Calculated properties

Q: What does PBEsol ΔSCF on r²SCAN+rVV10 geometries give for a surface Ga atom (bonded to 3 N, and to Br of the adsorbate; 0.2 Å below the adsorbate-free surface's top heavy atom) beside intact adsorbed HBr on bare (10-10) face of GaN (coverage 1.01 × 10¹⁴ cm⁻²) (remark: its lab check passed, but had no case like this; at best metastable, as a reacted form is lower)?
A: The ΔBE(Ga 2p3/2) vs. the substrate peak is 0.54 eV.

Task: estimate the HSE06 ΔSCF on r²SCAN+rVV10 geometries result for a surface Ga atom (bonded to 3 As, and to N of the adsorbate; 0.6 Å below the adsorbate-free surface's top heavy atom) beside intact adsorbed NH3 on bare (110) face of In0.5Ga0.5As (coverage 0.69 × 10¹⁴ cm⁻²) (remark: its lab check passed, but had no case like this; the alloy is an ordered stand-in).
Answer: ΔBE(Ga 2p3/2) vs. the substrate peak 0.04 eV

Q: What does r²SCAN ΔSCF on r²SCAN+rVV10 geometries give for a Ga atom (in C4H10GaO; bonded to O and C, and to 2 O of the surface) of the adsorbed product of the step O-GaEt2* + N2O → O-GaEt(OEt)* + N2 (earlier: GaEt3 binds at O-H and loses Et as C2H6) on OH-terminated β-Ga2O3(010) with 5.8 terminal and 5.8 bridging hydroxyls per nm² (coverage 0.73 × 10¹⁴ cm⁻²) (remark: not checked against measurements; the product may have lower forms)?
A: The Ga 2p3/2 chemical shift relative to Ga bonded to 3 C in gaseous triethylgallium is 0.16 eV, the initial-state part of the Ga 2p3/2 shift (relative to Ga bonded to 3 C in gaseous GaEt3) is 0.79 eV and the final-state (screening) part of the Ga 2p3/2 shift (relative to Ga bonded to 3 C in gaseous GaEt3) is -0.63 eV.

Q: What does r²SCAN ΔSCF on r²SCAN+rVV10 geometries give for a surface Ga atom (bonded to 4 O; 4.7 Å below the adsorbate-free surface's top heavy atom) beside the adsorbed product of the step O-H* + O-AlCl2* → (O)2AlCl* + HCl (earlier: AlCl3 monomer binds at O-H and loses Cl as HCl) on amorphous InGaZnO4 with 6.9 OH per nm² (coverage 0.86 per nm²) (remark: its lab check passed, but had no case like this; one small patch, and a learned potential made the glass; the surface is metastable, as it has a lower form; the product may have lower forms)?
A: The ΔBE(Ga 2p3/2) vs. the substrate peak is -0.21 eV, the initial-state contribution to the Ga 2p3/2 core-level shift relative to the substrate peak is -0.31 eV and the Ga 2p3/2 core-level shift from the substrate line (final-state part only) is 0.10 eV.

Task: estimate the r²SCAN ΔSCF on r²SCAN+rVV10 geometries result for a surface Ga atom (bonded to 3 As, and to Cl of the adsorbate; 0.4 Å below the adsorbate-free surface's top heavy atom; one of 2 alike) beside intact adsorbed TiCl4 on bare GaAs(110) (coverage 0.74 per nm²) (remark: its lab check passed, but had no case like this).
Answer: ΔBE(Ga 2p3/2) vs. the substrate peak 0.34 eV, initial-state contribution to the Ga 2p3/2 core-level shift relative to the substrate peak 0.07 eV and Ga 2p3/2 core-level shift from the substrate line (final-state part only) 0.27 eV

Q: What does r²SCAN ΔSCF on r²SCAN+rVV10 geometries give for a Ga atom (in C2H6Ga; bonded to 2 C, and to 2 O of the surface) of the adsorbed product of the step O-H* + GaMe3 → O-GaMe2* + CH4 on hydroxyl-covered monoclinic ZrO2(-111) with a bridging OH density of 4.5 × 10¹⁴ cm⁻² (coverage 0.75 × 10¹⁴ cm⁻²) (remark: not checked against measurements; the product may have lower forms)?
A: The chemical shift of the Ga 2p3/2 binding energy referenced to Ga bonded to 3 C in trimethylgallium (TMG) vapor is -1.86 eV, the initial-state part of the Ga 2p3/2 shift relative to Ga bonded to 3 C in gaseous GaMe3 is -0.63 eV and the ΔEFS, final-state Ga 2p3/2 shift relative to Ga with 3 C neighbors in free Ga(CH3)3 is -1.23 eV.